When SrCa2As2 (P-3m1) is calculated with r2SCAN, the lattice parameter a is 4.811 angstrom, the unit cell dimension c is 7.635 angstrom, the ρ is 3.447 g/cc, the mean nearest-neighbour distance is 2.990 angstrom, the minimum first-shell distance around Ca is 2.902 angstrom and the d_max from Ca to its first coordination shell is 3.074 angstrom.
When stannite Cu2HgSiTe4 (I-42m) is calculated with r2SCAN, the lattice parameter a is 6.152 angstrom, the unit cell dimension c is 11.84 angstrom, the ρ is 6.419 g/cc, the mean nearest-neighbour distance is 2.596 angstrom, the minimum first-shell distance around Cu is 2.572 angstrom and the d_max from Cu to its first coordination shell is 2.572 angstrom. Measurements on Cu2HgSiTe4 (I-42m) find a = 6.092, c = 11.831 Å (tetragonal) and a density of 6.5416 g/cm³ (tetragonal, calculated from X-ray cell).
We ran r2SCAN on LaAuGa6 (P4/mmm) (at 15 GPa) and found that its lattice parameter a is 4.309 angstrom, its unit cell dimension c is 7.437 angstrom, its ρ is 9.071 g/cc, its mean nearest-neighbour distance is 2.536 angstrom, its minimum first-shell distance around La is 3.212 angstrom and its d_max from La to its first coordination shell is 3.260 angstrom.
We ran r2SCAN on hexagonal cadmium monosulfide (+1% strain applied along the [0001] axis) and found that its lattice parameter a is 4.151 angstrom, its unit cell dimension c is 6.834 angstrom, its ρ is 4.706 g/cc, its mean nearest-neighbour distance is 2.547 angstrom, its minimum first-shell distance around Cd is 2.547 angstrom and its d_max from Cd to its first coordination shell is 2.555 angstrom. Experiment gives unstrained CdS (hexagonal, P63mc) a = 4.136, c = 6.714 Å (300 K) and a density of 4.82 g/cm³ (298 K).